r²SCAN gives Heusler Cu2ZrAl [Fm-3m] a density of 6.82 g/cm³, an energy above competing phases of 7 meV/atom, a cohesive energy of 4.66 eV/atom and a states at Fermi level of 0.30 per eV per atom.
r2SCAN with the coupling to phonons gives Ti<sub>8</sub>C<sub>4</sub>N [R-3m] a Sommerfeld coefficient γ in r2SCAN, with any correction for spin-orbit coupling of 15.53 mJ/(mol K²).
r²SCAN predicts that Pm<sub>3</sub>CO<sub>2</sub> [C2/c] (remark: 4f moments left out) has a net magnetic moment of 0.00 μB/atom.
r2SCAN+rVV10 predicts that Zn<sub>2</sub>SnSe<sub>4</sub> [I-42m] has a bulk modulus of 40 GPa.
r²SCAN gives KB<sub>6</sub> (potassium hexaboride) [Pm-3m] a density of 2.31 g/cm³, an energy above competing phases of -9 meV/atom and a states at Fermi level of 0.17 per eV per atom. In experiments on it, the density is 2.28 g/cm³ (cubic).
Boltzmann equation in r2SCAN+U gives CuCrO<sub>4</sub> (copper chromate) [P-1] a share of the lattice thermal conductivity that is tunnelling between modes at 300 K by the Boltzmann equation in r2SCAN+U of 6.26 % and a mean width of the phonons, as a share of their frequency, in r2SCAN+U at 300 K of 2.3 %.
HSE gives cubic molybdenum(VI) fluoride [Im-3m] a calculated band gap of 6.09 eV.
r²SCAN predicts that a (001)-oriented V<sub>2</sub>B surface [I4/m] has a work function of 5.27 eV.
r²SCAN gives a (100)-oriented PdAg<sub>7</sub> surface [Fm-3m] a surface energy of 1.09 J/m2.
Boltzmann equation in the hybrid HSE06 gives Ba<sub>4</sub>ZrO<sub>6</sub> [R-3c] (temperature: 300) a mean lattice thermal conductivity at 300 K by the Boltzmann equation in HSE06 of 1.79 W/(m K), a lattice thermal conductivity in its worst direction at 300 K by the Boltzmann equation in HSE06 of 1.49 W/(m K), a ratio of the best direction's lattice thermal conductivity to the worst's at 300 K by the Boltzmann equation in HSE06 of 1.60, a mean width of the phonons, as a share of their frequency, at 300 K by the Boltzmann equation in HSE06 of 3.72 % and a share of the lattice thermal conductivity that is tunnelling between modes at 300 K by the Boltzmann equation in HSE06 of 23.02 %.
Boltzmann equation in r2SCAN, with Dy's mass set to 45 gives Dy<sub>2</sub>TeSe<sub>2</sub> [Immm] (temperature: 300, mass of: Dy, mass: 45.0) a share of the lattice thermal conductivity that is tunnelling between modes at 300 K by the Boltzmann equation in r2SCAN, with one element's mass changed of 2.05 %, a share of the heat-carrying phonons' scattering that is by four-phonon collisions at 300 K by the Boltzmann equation in r2SCAN, with one element's mass changed of 17.2 %, a free path beyond which half of the heat is carried at 300 K by the Boltzmann equation in r2SCAN, with one element's mass changed of 25.4 nm, a lattice thermal conductivity along a at 300 K by the Boltzmann equation in r2SCAN, with one element's mass changed of 7.40 W/(m K), a lattice thermal conductivity along b at 300 K by the Boltzmann equation in r2SCAN, with one element's mass changed of 7.49 W/(m K) and a lattice thermal conductivity along c at 300 K by the Boltzmann equation in r2SCAN, with one element's mass changed of 4.31 W/(m K).
a photodiode's simulation (drift-diffusion, with HSE06's gap and AMSET on r2SCAN's bands) predicts that Sr<sub>3</sub>SbBr<sub>3</sub> [Pm-3m] has a photodiode bandwidth of 1.48 GHz, a bandwidth-efficiency product of 1.48 GHz, a saturation current density of 84.7 A/cm² and a quantum efficiency at 355 nm of 100 %.
r²SCAN gives Ag<sub>2</sub>Mg<sub>2</sub>F<sub>7</sub> [Fd-3m] a bulk modulus of 97 GPa.
r2SCAN+rVV10 predicts that Ba<sub>3</sub>GaO [Pm-3m] has a density of 5.25 g/cm³, an energy above competing phases of 22 meV/atom, a cohesive energy of 3.84 eV/atom and a states at Fermi level of 0.70 per eV per atom.
r2SCAN, with independent particles predicts that La2Ni3Ga [P63/mmc] has a film's extinction coefficient k at 193 nm of 1.40, a film's refractive index n at 193 nm of 1.26 and a thickness for an optical density of 3 at 193 nm of 79 nm.
TASK gives Cs<sub>3</sub>Au<sub>3</sub>P<sub>2</sub> [R-3m] a calculated excess of the least direct gap over the band gap in TASK of 0.18 eV.
r2SCAN+rVV10 gives defect chalcopyrite mercury selenogallate [I-4] a formation energy of -0.60 eV/atom.
the Bethe-Salpeter equation for an X-ray absorption spectrum (on r2SCAN's bands) predicts that Ba2OTe [P4/nmm] has a cross-section at the first peak of the O K edge by the Bethe-Salpeter equation of 1.58 Mb.
r2SCAN+U predicts that YCrO4 [I41/amd] has a formation energy of -2.79 eV/atom.
r²SCAN gives Ca<sub>4</sub>Cd<sub>3</sub>Pb [I4/mmm] a net magnetic moment of 0.00 μB/atom.
r2SCAN+U, with HSE06's ε∞ predicts that K2Cu3Ge5O14 [P-1] has a static dielectric constant of 8.2.
r²SCAN predicts that LuFe<sub>2</sub>Si<sub>2</sub> [I4/mmm] has a largest atomic moment of 2.55 μB, a magnetisation of 0.77 T, a size of the spin polarisation at Fermi level of 4 % and a lead of parallel spins over the best other order of 44 meV per magnetic atom.
r²SCAN gives SrB<sub>6</sub> (strontium boride) [Pm-3m] a shear modulus of 120 GPa and a Young's modulus of 285 GPa.
r2SCAN+rVV10 predicts that KCuZnTe<sub>2</sub> [Cm] (spin polarization neglected) has a calculated least direct gap of 1.52 eV.
a model fitted to full electron-phonon transport (PBEsol, on bands fitted to HSE06's, with spin-orbit coupling) predicts that CdAsP [I2<sub>1</sub>2<sub>1</sub>2<sub>1</sub>] has a best power factor with holes, as a mean over directions, by a model fitted to full matrix elements of 22 μW/(cm K²).
r2SCAN+rVV10 gives a (102)-oriented CuHg<sub>2</sub>AlSe<sub>4</sub> surface [I-4] a surface energy of 0.47 J/m2.
r²SCAN gives Ti<sub>5</sub>Ru [P4/mmm] a mean ε2 of the transitions between bands from 800 to 2500 nm of 40.7, a mean absorption of a small sphere in water from 700 to 1350 nm of 5.8 μm² per μm³ and a mean absorption of a small sphere in water from 400 to 700 nm of 10.9 μm² per μm³.
r2SCAN+rVV10 predicts that Tb4TeS3 [P63/mmc] has a volume of 22.8 Å³/atom.
r²SCAN gives the (011) surface of AgHgSF [Pmma] a surface energy of 0.26 J/m2.
HSE predicts that ZnIn<sub>2</sub>SnP<sub>4</sub> [I-4] has a calculated least direct gap of 1.46 eV.
Boltzmann equation in the hybrid HSE06, with In's mass set to 175 predicts that ZnInGaO<sub>4</sub> (IGZO) [R3m] (temperature: 300, grain: 20, mass of: In, mass: 175.0) has a mean lattice thermal conductivity in grains of 20 nm at 300 K by the Boltzmann equation in HSE06, with one element's mass changed of 5.28 W/(m K).
r²SCAN predicts that a (001)-oriented CuPtSbS<sub>3</sub> surface [P2<sub>1</sub>2<sub>1</sub>2<sub>1</sub>] has an ionization energy of 5.19 eV.